Simulation summary

* ferroelectric RbH2PO4 (Fdd2, #43), point defect N_O (next to 1 H and 1 P), 1 in 16: r²SCAN+D3(BJ)-ATM (remark: doubtful: the cell isn't fully relaxed) ΔE_sub 4.70 eV
* MgPd4Sn2 (R-3m, #166): hybrid DFT (HSE06) DOS within ~0.2 eV of EF 0.372 states/eV per atom
* (010)-oriented LuSeO3Cl surface (Pnma, #62), 6.8 Å film: HISS IP 8.87 eV
* Ca3Cu2O5 (Immm), (010) surface, 7.6 Å film: WC IP 3.94 eV
* Nb2MoVS8 (Pmm2, #25), point defect v_S^{0} (next to 2 Mo and 1 Nb), 24-atom cell: optB88-vdW DOS within ~0.4 eV of EF 0.511 states/eV per atom, spin polarization near the Fermi level -10.96 %, net spin magnetisation per cell 3.191 μ_B, highest spin moment of any atom 0.997 μ_B
* LiBaP (P-6m2, #187): hybrid DFT (HSE06) calculated Eg^dir 1.371 eV
* Ti3VC2P2 (P3m1), neutral V-on-Ti antisite (site 3 of 3), 32-atom cell, from the pure elements: hybrid DFT (HSE06) (remark: doubtful: it includes the strain energy of another functional's geometry) E_form 0.73 eV
* CoFCl, point defect V_Cl^{0} in a sheet, 36-atom cell: hybrid DFT (HSE06) (remark: doubtful) conduction band minimum below the vacuum level 4.86 eV
* Rb2LiCoCl6 (P-3m1, #164), point defect V_Cl^{0}, 30-atom cell: DFT (PBEsol) net spin magnetisation per cell 1 μ_B, highest spin moment of any atom 0.901 μ_B
* Sr2In2Al (C2/m), neutral Al interstitial, 30-atom cell, from the pure elements: r²SCAN+SOC (remark: doubtful: it includes the strain energy of another functional's geometry) E_form 1.06 eV
* Ta4WRu, (110) film, about 9 Å thick, with Fe for the outermost Ru: hybrid DFT (HSE06) DOS within ~0.2 eV of EF 0.465 states/eV per atom
* ordered CaAl0.25Ga0.75AsO (Cm, #8): DFT (LDA) (remark: doubtful: it includes the strain energy of another functional's geometry) enthalpy of mixing ΔH_mix from the P63mc end members CaAlAsO and CaGaAsO 0.757 meV/atom